Calculated properties

An isolated 1.25 nm thick (110) slab of cubic platinum dialuminide (Fm-3m) (6 atomic layers, 300 K, current along [001]) was studied in PBEsol on rescaled r²SCAN geometries (remark: not checked against measurements), where its ballistic conductance per width (Fermi level shifted by -0.2 eV) equals 13.0 G₀/nm, its ballistic conductance per width (Fermi level shifted by -0.1 eV) equals 12.9 G₀/nm, its ballistic conductance per width (Fermi level shifted by +0.1 eV) equals 11.4 G₀/nm and its ballistic conductance per width (Fermi level shifted by +0.2 eV) equals 10.8 G₀/nm.